| formula | symmetry | case | functional | remark | result |
|---|---|---|---|---|---|
| GaN | - | cadmium–phosphorus defect pair (Cd_Ga–P_N), most stable geometry for each charge state | r²SCAN | the pair may not be bound; not checked against measurements | P_min (q = -1, EF at VBM), lowest principal value of the elastic dipole tensor Pij (P > 0 for expansion) 26.5 eV; median eigenvalue of Pij for q = -1 and EF = Ev (positive = lattice expansion) 27.7 eV; largest eigenvalue of the defect force-dipole tensor at charge -1, with the Fermi level at the valence band edge (positive when the defect expands the lattice) 27.7 eV |
| monoclinic HfO2 | P21/c | Si on Hf's site next to W on Hf's site, in its lowest form at each charge | r²SCAN | the supercell may bias an open shell's anisotropy; not checked against measurements | minimum principal component of the elastic dipole tensor for q = 0 (positive = expansive) -19.1 eV; median of the three elastic dipole tensor eigenvalues for the defect with charge 0 (positive when the crystal tends to expand) -0.6 eV; largest eigenvalue of the defect force-dipole tensor at charge 0 (positive when the defect expands the lattice) 2.1 eV |